Crystal & Symmetry & Case & Theory & Nearest-neighbor distance of Rh in the bulk [Å] & net charge on the rhodium atom from Löwdin population analysis, in the bulk [e] \\
\hline
Pd & Fm-3m & Rh on Pd's site at the 1/2⟨110⟩ edge dislocation, Burgers vector 1/2⟨110⟩, line along ⟨112⟩, glide plane (111), one defect per 9.5 Å of line & GGA-PBEsol & 2.72 & 0.14 \\